Calculated properties

Q: What does PBEsol give for PtFe5 (#164) (keeping the PtCu5 lattice)?
A: The density of states within about 0.2 eV of the Fermi energy is 1.184 states/eV per atom, the near-E_F spin polarization is -50.90 % and the maximum local spin moment is 2.710 μ_B.